[r2SCAN] CuIn in P6̄m2, No. 187, in the unit cell of AgIn: mean distance to the nearest neighbour = 2.965 Å, mean distance from the Cu site to its 12 nearest neighbours = 3.083 Å
[PW91] Bi₃N₃O₄Ta₂ in I4̄m2, No. 119: density of states within about 0.4 eV of the Fermi level = 0.190 states/eV per atom